GW (G0W0@PBE) gives Pb₂ZrHfO₆ (P4mm) a theoretical band gap of 2.7 eV.
DFT-PBEsol gives a nanosheet of Ga₂Te₃ (on the lattice of In2Te3) a work function of 5.4 eV.
MEAM (force field) predicts that Mn (Im-3m) (remark: not the ground state) has a shear modulus (Hill average) of 39.73 GPa, a Young's modulus (Hill average) of 108.7 GPa, an elastic constant C11 of 153.6 GPa, an elastic constant C12 of 127.9 GPa and an elastic constant C44 of 80.76 GPa. Experiment gives Mn (I-43m) a Young's modulus of 208 GPa. Experiment gives Mn (α, cubic, I-43m) a shear modulus of 78 GPa.
DFT (LDA) predicts that Fe₃AlSi (Pm-3m) has a magnetic moment of 1.0 μB/atom.
DFT (LDA) gives MgTiO₃ (P4mm) a lowest optical phonon at the zone centre (negative if imaginary) of 75.50 cm⁻¹, a mean electronic relative permittivity of 4.379, a long-wavelength refractive index (mean over directions) of 2.092 and a birefringence (extraordinary less ordinary index) of -0.058. In experiments on MgTiO3 (geikielite (hexagonal), R-3), the refractive index is 2.19 (mean index).
DFT-r2SCAN gives AgCuSn₈ (C222) (remark: doubtful: it includes the strain energy of another functional's geometry) a formation energy of 0.1 eV/atom.
SevenNet-0 (machine-learned potential) gives AgAl₅Cu (P-6m2) a shear modulus (Hill average) of 21.20 GPa, a Young's modulus (Hill average) of 58.88 GPa, an elastic constant C11 of 106.3 GPa, an elastic constant C12 of 69.96 GPa, an elastic constant C13 of 76.82 GPa and an elastic constant C33 of 148.4 GPa.
MS2 predicts that Ti₂SiGe (Pmmm) (+1.5% biaxial strain in the (001) plane) has a density of states within about 0.2 eV of the Fermi level of 0.523 states/eV per atom.
DFT-r2SCAN gives RbAgIn2Br8 (P-1) (at 1 GPa) a volume of 30 Å³/atom.
DFT-PBEsol predicts that SnGeSb₂Te₅ (Cm) (-1% biaxial strain in the (010) plane) has a lattice constant a of 13.34 Å, a lattice constant b of 6.104 Å, a lattice constant c of 9.394 Å, a density of 6.498 g/cm³, a mean distance to the nearest neighbour of 2.903 Å and a shortest distance from Te to its first shell of neighbours of 2.823 Å. In experiments on unstrained SnGeSb2Te5 (trigonal, P-3m1), the density is 6.46 g/cm³ (X-ray density).
DFT-r2SCAN predicts that fluorite-type CoSi₂ (-1.5% biaxial strain in the (001) plane) has a density of states within about 0.2 eV of the Fermi level of 0.327 states/eV per atom and a mean Fermi velocity of 7.779 10⁵ m/s.
LAK gives Nb₂WMoSe₈ (Imm2) (remark: doubtful: it includes the strain energy of another functional's geometry) a formation energy of -0.7 eV/atom.